heavily doped InGaZnO4 (R3m) in which 1.4×10²¹ lead atoms per cm³ replace 11.1% of the indium atoms, crystalline, separate Ga and Zn layers, periodic dopants (q = 0), undoped r2SCAN cell, w/o SOC / HSE06 on r2SCAN geometries (remark: not checked against measurements) / calculated average majority-spin Pb s-level energy in the gap above the valence-band edge: 1.97 eV / calculated bottom of the majority-spin Pb s level in the gap above the valence band edge: 1.91 eV / calculated top of the majority-spin Pb s impurity band in the band gap, measured from the valence band maximum: 2.04 eV / electron filling of the spin-majority Pb s-derived gap level: 100 % / share on Pb of the majority-spin Pb s level in the gap: 37 %